Computed values

CuRhTi(110) slab (space group No. 107), slab thickness = 6.7 Å | vdW-DF3-opt2 | work function 4.78 eV
Pd4SrSi4, thin film exposing the (100) face, ~8 Å thick, indexed on the ordered crystal's axes, outermost Pd replaced by Pt | HSE12s+SOC | work function 4.44 eV
CuHf6As2(10-10) slab (space group No. 189), slab thickness = 19.0 Å | v2-sregTM | work function 3.93 eV
Pt8Fe, thin film exposing the (100) face, parent-cubic {110} orientation, thickness of about 8 Å, with replacement of the outermost platinum by palladium | HSE06 hybrid DFT (remark: doubtful) | work function 4.46 eV
Ag2Te3 (space group Immm), (010) surface, 8.7 Å film | MS-PBEl | work function 3.77 eV
AlCoNb(100) slab (space group No. 62), slab thickness = 9.0 Å | HSE06 hybrid DFT | work function 4.04 eV
IrMoTaTi, thin film exposing the (110) face, ~9 Å thick, outermost Ir replaced by Rh | GGA-PBEsol | work function 4.64 eV
Ga2LaSi2(10-11) slab (space group No. 164), slab thickness = 13.0 Å | r2SCAN+SOC | work function 3.72 eV
YLa4Se5(110) slab (space group No. 139), slab thickness = 11.9 Å | r2SCAN meta-GGA | work function 2.46 eV
SnGaPt2Ca(101) slab (space group No. 129), slab thickness = 7.9 Å | r2SCAN meta-GGA | work function 3.38 eV
Ni4Cr(110) slab (space group No. 87), slab thickness = 11.7 Å | optB88-vdW | work function 4.21 eV
WSTe, point defect I_S in a sheet, sublattice concentration 1/12 | HSE06 hybrid DFT (remark: doubtful) | work function 3.92 eV
NiAl2, (100) film, about 13 Å thick ({111} on the underlying cubic axes), with Si for the outermost Al | GGA-PBEsol | work function 4.80 eV
alpha-VSr2O4(001) slab, slab thickness = 18.9 Å | r2SCAN meta-GGA | work function 1.97 eV
molybdenum phosphide (MoP) (space group No. 109), (110) surface, slab thickness = 4.5 Å | r2SCAN+SOC | work function 4.94 eV
CuAu8(001) slab (space group No. 139), slab thickness = 5.9 Å | r2SCAN meta-GGA (remark: doubtful) | work function 5.02 eV
SnZr2Mg(100) slab (space group No. 139), slab thickness = 4.3 Å | WC | work function 3.16 eV
AuV8(110) slab (space group No. 139), slab thickness = 18.8 Å | rev-vdW-DF2 | work function 4.75 eV
La5CS4 (space group I4/m), (110) surface, 12.9 Å film | vdW-DF2 | work function 2.88 eV
Cr2La3N6(101) slab (space group No. 139), slab thickness = 11.2 Å | GGA-PBEsol | work function 3.54 eV
Zr2HfSe3Te3, point defect Br_Te (site 3 of 3) in a sheet, sublattice concentration 1/9 | optB88-vdW | work function 5.01 eV
ZrScMg, thin film exposing the (100) face, thickness ≈ 8 Å | DFT-LDA | work function 2.73 eV
CaCuAl (space group Pnma), (100) surface, 7.0 Å film | r2SCAN+D3(BJ)-ATM | work function 3.75 eV
CoRu2(11-20) slab (space group No. 187), slab thickness = 5.3 Å | GGA-PBEsol | work function 4.55 eV